Simulation summary

| compound | space group | system | functional | result |
|---|---|---|---|---|
| MgPb3I8 | P2/m | two-dimensional structure, 2 layers | PBE+D3(BJ) | energy of cleavage 0.20 J m-2 |
| In2Ga3AlAs6 | Cm | - | PET-OMat-S (machine-learned potential) | ΔH_f -0.30 eV/atom |
| ZrSn3S8 | P2/m | sheet, 2 layers | PBE+D3(BJ) | energy of cleavage 0.37 J m-2 |
| Mn2NiCuSb2 | P-4m2 | - | MACE-MPA-0 (machine-learned potential) | V/N 18.1 Å3/atom |